With r2SCAN+rVV10, we obtain for triclinic C14H17N3O3 in P-1 a nearest neighbours (H–O) of 0.98 Å, a nearest neighbours (C–H) of 1.08 Å, a nearest neighbours (O–N) of 1.23 Å, a nearest neighbours (C–N) of 1.29 Å, a nearest neighbours (N–N) of 1.37 Å and a nearest neighbours (C–C) of 1.38 Å.